DFT results

MnRu3Ir2 [P2/m, monoclinic] / PET-OMat-S (machine-learned potential) / vt (polycrystal): 3.454 km/s / θD from the mean sound velocity: 474.2 K
TiPd3Zn2 [P4/mmm, tetragonal] / DFT (PBEsol) / vt (polycrystal): 2.490 km/s / θD from the mean sound velocity: 344.2 K
Rh2Ni3 [R-3m, rhombohedral] / DFT (PBEsol) / vt (polycrystal): 3.383 km/s / θD from the mean sound velocity: 491.5 K
HfTiAu10Zn8 [I4/mmm, tetragonal] / MACE-MPA-0 (machine-learned potential) / vt (polycrystal): 1.317 km/s / θD from the mean sound velocity: 173.9 K
Mg2ZnHgSi4As8 [Pm, monoclinic] / SevenNet-0 (machine-learned potential) / vt (polycrystal): 1.665 km/s / θD from the mean sound velocity: 193.1 K
CaLa3Rh4Sn8 [Cm, monoclinic] / PET-OMat-S (machine-learned potential) / vt (polycrystal): 1.810 km/s / θD from the mean sound velocity: 210.4 K
Mg2CdHgTe3Se [P1, triclinic] / r2SCAN meta-GGA / vt (polycrystal): 1.658 km/s / θD from the mean sound velocity: 173.4 K
Zr6RuTeSe [P-6, hexagonal] / r2SCAN meta-GGA / vt (polycrystal): 2.794 km/s / θD from the mean sound velocity: 337.5 K